* magnesium-doped wurtzite ZnO (66.7% of cation sites), film orientation (0001), -3% biaxial strain, single quasi-random Mg$_{32}$Zn$_{16}$O$_{48}$ supercell, mono-domain: LDA (remark: the same calculation in r2SCAN+rVV10 missed its lab check) piezoelectric constant d33,f of a clamped film (along its normal) 4.82 pm/V
* calcium-doped wurtzite ZnO (8.33% of cation sites), film orientation (0001), -3% biaxial strain, single quasi-random Zn$_{44}$Ca$_4$O$_{48}$ supercell, mono-domain: r²SCAN+rVV10 (remark: this method missed its lab check) piezoelectric constant d33,f of a clamped film (along its normal) 4.02 pm/V
* wurtzite-type AlN with calcium substituted on 8.33% and hafnium on 8.33% of the cation sites, film orientation (0001), +1% biaxial strain, single quasi-random Al$_{40}$Ca$_4$Hf$_4$N$_{48}$ supercell, mono-domain: r²SCAN+rVV10 (remark: this method missed its lab check) piezoelectric constant d33,f of a clamped film (along its normal) 7.41 pm/V
* wurtzite AlN with B on 8.33% of the cation sites, (0001) film at -2% biaxial strain, one quasi-random Al44B4N48 cell, single domain: LDA (remark: the same calculation in r2SCAN+rVV10 missed its lab check) piezoelectric constant d33,f of a clamped film (along its normal) 2.61 pm/V
* polar orthorhombic (Pca21) HfO2 with Sr on 6.25% of the cation sites and compensating vacancies on 3.12% of the O sites, (111) film at 0% biaxial strain, one quasi-random Hf30Sr2O62 cell, single domain, axis 1 the long one and 3 along the polarization as counted from fluorite: PBEsol (remark: not checked against measurements) piezoelectric constant d33,f of a clamped film (along its normal) -3.10 pm/V
* lutetium-doped wurtzite AlN (8.33% of cation sites), film orientation (0001), 0% biaxial strain, single quasi-random Al$_{44}$Lu$_4$N$_{48}$ supercell, mono-domain: r²SCAN+rVV10 (remark: this method missed its lab check) piezoelectric constant d33,f of a clamped film (along its normal) 5.17 pm/V
* Pca2₁ HfO$_2$ with 6.25% Sc on cation sites, compensated by vacancies on 1.56% of O sites, (001) film, +1% biaxial strain, Hf$_{30}$Sc$_2$O$_{63}$ SQS cell, single domain, axis 1 = long axis, axis 3 ∥ P (fluorite reference): r²SCAN+rVV10 (remark: not checked against measurements) piezoelectric constant d33,f of a clamped film (along its normal) -3.98 pm/V
* polar orthorhombic (Pca21) ZrO2 with Sr on 3.12% of the cation sites and compensating vacancies on 1.56% of the O sites, (001) film at -3% biaxial strain, one quasi-random Zr31SrO63 cell, single domain, axis 1 the long one and 3 along the polarization as counted from fluorite: LDA (remark: not checked against measurements; functionals disagree widely) piezoelectric constant d33,f of a clamped film (along its normal) -2.65 pm/V
* gallium-doped wurtzite Al$_{0.75}$Sc$_{0.25}$N (8.33% of cation sites), film orientation (0001), -3% biaxial strain, single quasi-random Al$_{32}$Sc$_{12}$Ga$_4$N$_{48}$ supercell, mono-domain: r²SCAN+rVV10 (remark: this method missed its lab check) piezoelectric constant d33,f of a clamped film (along its normal) 3.84 pm/V
* Pca2₁ Hf$_{0.5}$Zr$_{0.5}$O$_2$ with 6.25% Er on cation sites, compensated by vacancies on 1.56% of O sites, (111) film, -2% biaxial strain, Hf$_{15}$Zr$_{15}$Er$_2$O$_{63}$ SQS cell, single domain, axis 1 = long axis, axis 3 ∥ P (fluorite reference): r²SCAN+rVV10 (remark: not checked against measurements) piezoelectric constant d33,f of a clamped film (along its normal) -3.33 pm/V
* Pca2₁ Hf$_{0.5}$Zr$_{0.5}$O$_2$ with 3.12% Be on cation sites, compensated by vacancies on 1.56% of O sites, (111) film, 0% biaxial strain, Zr$_{16}$Hf$_{15}$BeO$_{63}$ SQS cell, single domain, axis 1 = long axis, axis 3 ∥ P (fluorite reference): r2SCAN (remark: not checked against measurements) piezoelectric constant d33,f of a clamped film (along its normal) -1.90 pm/V
* Pca2₁ ZrO$_2$ with 3.12% Ca on cation sites, compensated by vacancies on 1.56% of O sites, (001) film, +2% biaxial strain, Zr$_{31}$CaO$_{63}$ SQS cell, single domain, axis 1 = long axis, axis 3 ∥ P (fluorite reference): r²SCAN+rVV10 (remark: not checked against measurements) piezoelectric constant d33,f of a clamped film (along its normal) -6.21 pm/V
* Pca2₁ ZrO$_2$ with 3.12% Ba on cation sites, compensated by vacancies on 1.56% of O sites, (001) film, -3% biaxial strain, Zr$_{31}$BaO$_{63}$ SQS cell, single domain, axis 1 = long axis, axis 3 ∥ P (fluorite reference): r²SCAN+rVV10 (remark: not checked against measurements; functionals disagree widely) piezoelectric constant d33,f of a clamped film (along its normal) -1.84 pm/V
* wurtzite-type AlN with magnesium substituted on 25% and tantalum on 12.5% of the cation sites, film orientation (0001), -3% biaxial strain, single quasi-random Al$_{30}$Mg$_{12}$Ta$_6$N$_{48}$ supercell, mono-domain: r²SCAN+rVV10 (remark: this method missed its lab check) piezoelectric constant d33,f of a clamped film (along its normal) 4.02 pm/V
* wurtzite AlN with Mg on 16.7% of the cation sites and Hf on 16.7% of the cation sites, (0001) film at -3% biaxial strain, one quasi-random Al32Mg8Hf8N48 cell, single domain: PBEsol (remark: the same calculation in r2SCAN+rVV10 missed its lab check) piezoelectric constant d33,f of a clamped film (along its normal) 5.31 pm/V
* polar orthorhombic (Pca21) HfO$_2$ with Al on 12.5% of the cation sites and F on 6.25% of the anion sites, mechanically free, single Hf$_{28}$Al$_4$O$_{60}$F$_4$ SQS, monodomain, long axis as 1, polarization as 3, sign of P taken from the fluorite reference: r2SCAN (remark: not checked against measurements; a more distorted form of the stress-free polar phase is lower) piezoelectric constant d33,f of a clamped film (along c) -5.11 pm/V
* scandium-doped wurtzite AlN (25% of cation sites), film orientation (0001), +3% biaxial strain, single quasi-random Al$_{36}$Sc$_{12}$N$_{48}$ supercell, mono-domain: PBEsol (remark: not checked against measurements) piezoelectric constant d33,f of a clamped film (along its normal) 24.11 pm/V
* wurtzite-type GaN with zinc substituted on 8.33% and silicon on 8.33% of the cation sites, film orientation (0001), 0% biaxial strain, single quasi-random Ga$_{40}$Zn$_4$Si$_4$N$_{48}$ supercell, mono-domain: r2SCAN (remark: the same calculation in r2SCAN+rVV10 missed its lab check) piezoelectric constant d33,f of a clamped film (along its normal) 1.72 pm/V
* Y,Nb-codoped polar orthorhombic ZrO$_2$ (Pca2₁) with 6.25% Y and 6.25% Nb on the cation sites, (001) film, -2% biaxial strain, Zr$_{28}$Y$_2$Nb$_2$O$_{64}$ SQS cell, single domain, axis 1 = long axis, axis 3 ∥ P (fluorite reference): LDA (remark: not checked against measurements) piezoelectric constant d33,f of a clamped film (along its normal) -3.11 pm/V
* yttrium-doped wurtzite Al$_{0.67}$Sc$_{0.33}$N (16.7% of cation sites), film orientation (0001), +1% biaxial strain, single quasi-random Al$_{24}$Sc$_{16}$Y$_8$N$_{48}$ supercell, mono-domain: LDA (remark: the same calculation in r2SCAN+rVV10 missed its lab check) piezoelectric constant d33,f of a clamped film (along its normal) 26.60 pm/V
* Al,Ta-codoped polar orthorhombic HfO$_2$ (Pca2₁) with 6.25% Al and 6.25% Ta on the cation sites, (001) film, -2% biaxial strain, Hf$_{28}$Al$_2$Ta$_2$O$_{64}$ SQS cell, single domain, axis 1 = long axis, axis 3 ∥ P (fluorite reference): r2SCAN (remark: not checked against measurements) piezoelectric constant d33,f of a clamped film (along its normal) -1.66 pm/V
* wurtzite GaN with In on 8.33% of the cation sites, (0001) film at +2% biaxial strain, one quasi-random Ga44In4N48 cell, single domain: LDA (remark: the same calculation in r2SCAN+rVV10 missed its lab check) piezoelectric constant d33,f of a clamped film (along its normal) 3.16 pm/V
* Pca2₁ HfO$_2$ with 6.25% Ce on the cation sites, (001) film, +3% biaxial strain, Hf$_{30}$Ce$_2$O$_{64}$ SQS cell, single domain, axis 1 = long axis, axis 3 ∥ P (fluorite reference): LDA (remark: not checked against measurements) piezoelectric constant d33,f of a clamped film (along its normal) -7.32 pm/V
* Ga,Nb-codoped polar orthorhombic HfO$_2$ (Pca2₁) with 12.5% Ga and 12.5% Nb on the cation sites, mechanically free, single Hf$_{24}$Ga$_4$Nb$_4$O$_{64}$ SQS, monodomain, long axis as 1, polarization as 3, sign of P taken from the fluorite reference: r²SCAN+rVV10 (remark: not checked against measurements; functionals disagree widely) piezoelectric constant d33,f of a clamped film (along c) -4.87 pm/V